DFT results

Calculations on a substrate-free ZrO₂ film 6 cation layers thick, cut parallel to the (1̄11) plane of the monoclinic P21/c crystal (clean surfaces, 1 substitutional Sn for Zr in a 44 Å² lateral cell, dopants in the second cation layer) with LDA on r²SCAN+rVV10 geometries (remark: the same calculation in r2SCAN+rVV10 missed its lab check) yield a segregation energy from the film's middle (negative if favorable) of -0.054 eV per Sn.